compound & case & functional & remark & excess specific resistance relative to the clean boundary [fΩ m²] & area-specific resistance [fΩ m²] & ⟨R⟩, average electron reflection probability [%] & G/A (Landauer) [×10¹⁵ S/m²] \\
\hline
Zn solute at the Cu Σ5(310)[001] STGB (fcc) & substituted for Cu, areal solute concentration 4.95 atoms/nm² & LAK + Landauer transport & the same calculation in r2SCAN missed its lab check on pure metals' clean boundaries; may not be converged & -0.017 & 0.140 & 13.7 & 0.9853 \\
Sc at the Σ11 (113)[1$\bar{1}$0] STGB in fcc Rh & substituted for Rh, areal solute concentration 1.19 atoms/nm² & r²SCAN + Landauer transport & this method missed its lab check on pure metals' clean boundaries; may not be converged & 0.067 & 0.261 & 38.1 & 1.461 \\